First-principles data

DFT-r2SCAN predicts that an In atom (bonded to 5 O and 1 H; to 6 O without the defect; 2.36 Å from the defect) at an O vacancy holding two H (charge +2; as one H on metal and a hydroxyl; the missing O was bonded to 3 In and 1 Zn; nearest metals Zn at 1.8 Å, In at 2.1 Å, In at 2.4 Å, In at 2.4 Å and Ga at 3.8 Å) in amorphous oxide with a metal composition of In:Ga:Zn = 2:1:1 (remark: such values missed their lab check, which had only other elements; a learned potential made the glass) has a quadrupole coupling C_Q of ¹¹⁵In of 308 MHz and a field-gradient asymmetry η of 0.32.
LAK on r2SCAN geometries predicts that an In atom (bonded to 6 O at 2.08 to 2.31 Å) in amorphous In-Zn mixed oxide with a molar In-to-Zn ratio of 5:1 (melt-quench model no. 2, without defects) (remark: such values missed their lab check, which had only other elements; a learned potential made the glass) has a quadrupole coupling C_Q of ¹¹⁵In of -284 MHz.
HSE06 on r2SCAN geometries gives an In atom (bonded to 5 O; 4.00 Å from the defect) at an O vacancy (charge +2; the missing O was bonded to 3 Ga; nearest metals Ga at 1.9 Å, Ga at 1.9 Å, Ga at 2.4 Å, Zn at 2.7 Å and Zn at 3.1 Å) in amorphous oxide with a metal composition of In:Ga:Zn = 1:3:2 (remark: such values missed their lab check, which had only other elements; a learned potential made the glass; the sign means little, as η is near 1) a quadrupole coupling C_Q of ¹¹⁵In of -159 MHz.
r2SCAN with semicore states gives an In atom (bonded to 4 O at 2.05 to 2.10 Å) in amorphous oxide with a metal composition of In:Ga:Zn = 5:1:6 (melt-quench model no. 2, without defects) (remark: such values missed their lab check, which had only other elements; a learned potential made the glass) a quadrupole coupling C_Q of ¹¹⁵In of 177 MHz.
HSE06 on r2SCAN geometries gives an In atom (bonded to 4 O at 2.05 to 2.09 Å) in a-InGaZnO4 (cooling rate 270 K/ps) (melt-quench model no. 2, without defects) (remark: such values missed their lab check, which had only other elements; a learned potential made the glass) a quadrupole coupling C_Q of ¹¹⁵In of 283 MHz.
LAK on r2SCAN geometries predicts that an In atom (bonded to 5 O at 2.08 to 2.21 Å) in amorphous In-Zn mixed oxide with a molar In-to-Zn ratio of 1:1 (melt-quench model no. 1, without defects) (remark: such values missed their lab check, which had only other elements; a learned potential made the glass) has a quadrupole coupling C_Q of ¹¹⁵In of 337 MHz.
HSE06 on r2SCAN geometries gives an In atom (bonded to 5 O; 2.93 Å from the defect) at interstitial H (charge -1; as a hydroxyl; nearest metals In at 2.6 Å, In at 2.7 Å, In at 2.9 Å, In at 2.9 Å and Ga at 3.2 Å) in amorphous oxide with a metal composition of In:Ga:Zn = 3:2:1 (remark: such values missed their lab check, which had only other elements; a learned potential made the glass; it may ionize in a larger cell; metals trap two of the electrons, and in HSE06 such forms are almost never as stable as charge +1; the sign means little, as η is near 1) a quadrupole coupling C_Q of ¹¹⁵In of -203 MHz.
LAK on r2SCAN geometries gives an In atom (bonded to 5 O; 3.41 Å from the defect) at an O vacancy (charge 0; the missing O was bonded to 4 In; nearest metals In at 1.9 Å, In at 2.1 Å, In at 2.3 Å, In at 2.3 Å and In at 3.4 Å) in amorphous oxide with a metal composition of In:Ga:Zn = 10:1:1 (remark: such values missed their lab check, which had only other elements; a learned potential made the glass; the sign means little, as η is near 1) a quadrupole coupling C_Q of ¹¹⁵In of 165 MHz.
DFT-r2SCAN gives an In atom (bonded to 4 O; to 5 O without the defect; 2.19 Å from the defect) at an O vacancy holding one H (charge -1; as H on metal; the missing O was bonded to 3 In; nearest metals In at 1.8 Å, In at 1.9 Å, In at 2.2 Å, In at 3.5 Å and In at 3.5 Å) in amorphous In2O3 (remark: such values missed their lab check, which had only other elements; a learned potential made the glass; it may ionize in a larger cell; metals trap two of the electrons, and in HSE06 such forms are almost never as stable as charge +1) a quadrupole coupling C_Q of ¹¹⁵In of -369 MHz and a field-gradient asymmetry η of 0.68.
HSE06 on r2SCAN geometries predicts that an In atom (bonded to 5 O; to 6 O without the defect; 3.66 Å from the defect) at an O vacancy holding two H (charge +2; as one H on metal and a hydroxyl; the missing O was bonded to 2 In and 2 Zn; nearest metals Zn at 1.9 Å, In at 2.0 Å, In at 2.3 Å, Zn at 3.0 Å and Zn at 3.5 Å) in amorphous In-Zn oxide (In:Zn = 1:2) (remark: such values missed their lab check, which had only other elements; a learned potential made the glass) has a quadrupole coupling C_Q of ¹¹⁵In of 373 MHz.
LAK on r2SCAN geometries predicts that an In atom (bonded to 5 O; 3.74 Å from the defect) at interstitial H (charge -1; as a hydroxyl; nearest metals Zn at 2.5 Å, In at 2.5 Å, In at 2.5 Å, In at 2.7 Å and Zn at 2.9 Å) in amorphous In-Ga-Zn oxide (In:Ga:Zn = 4:2:3) (remark: such values missed their lab check, which had only other elements; a learned potential made the glass; it may ionize in a larger cell; metals trap two of the electrons, and in HSE06 such forms are almost never as stable as charge +1) has a quadrupole coupling C_Q of ¹¹⁵In of 224 MHz.
HSE06 on r2SCAN geometries gives an In atom (with a share of the trapped electrons; neighbours O at 2.21, 2.27, 2.40 and 2.50 Å; nearest metal Zn at 2.63 Å; 2.54 Å from the defect) at interstitial H (charge -1; as a hydroxyl; nearest metals In at 2.5 Å, Zn at 2.7 Å, In at 2.7 Å, In at 2.8 Å and Zn at 3.1 Å) in amorphous oxide with a metal composition of In:Ga:Zn = 3:1:1 (remark: such values missed their lab check, which had only other elements; a learned potential made the glass; it may ionize in a larger cell; metals trap two of the electrons, and in HSE06 such forms are almost never as stable as charge +1) a quadrupole coupling C_Q of ¹¹⁵In of -350 MHz and a field-gradient asymmetry η of 0.51.
DFT-r2SCAN predicts that an In atom (bonded to 5 O; 3.81 Å from the defect) at an O vacancy (charge +2; the missing O was bonded to 2 Ga and 1 Zn; nearest metals Zn at 2.2 Å, Ga at 2.3 Å, Ga at 2.3 Å, Ga at 3.0 Å and Ga at 3.2 Å) in amorphous oxide with a metal composition of In:Ga:Zn = 1:2:1 (remark: such values missed their lab check, which had only other elements; a learned potential made the glass; the sign means little, as η is near 1) has a quadrupole coupling C_Q of ¹¹⁵In of -267 MHz and a field-gradient asymmetry η of 0.97.
HSE06 on r2SCAN geometries gives an In atom (bonded to 5 O at 2.13 to 2.17 Å) in amorphous In-Ga-Zn oxide (In:Ga:Zn = 4:1:1) (defect-free, quenched sample 1) (remark: such values missed their lab check, which had only other elements; a learned potential made the glass) a quadrupole coupling C_Q of ¹¹⁵In of 222 MHz.
LAK on r2SCAN geometries gives an In atom (bonded to 5 O; 3.64 Å from the defect) at an O vacancy holding two H (charge +2; as one H on metal and a hydroxyl; the missing O was bonded to 3 In and 1 Ga; nearest metals Ga at 1.8 Å, In at 2.3 Å, In at 2.3 Å, In at 2.3 Å and In at 3.5 Å) in amorphous oxide with a metal composition of In:Ga:Zn = 5:1:3 (remark: such values missed their lab check, which had only other elements; a learned potential made the glass) a quadrupole coupling C_Q of ¹¹⁵In of 143 MHz.
HSE06 on r2SCAN geometries predicts that an In atom (bonded to 5 O at 2.08 to 2.19 Å) in amorphous In-Ga mixed oxide with a molar In-to-Ga ratio of 1:1 (melt-quench model no. 4, without defects) (remark: such values missed their lab check, which had only other elements; a learned potential made the glass) has a quadrupole coupling C_Q of ¹¹⁵In of 154 MHz.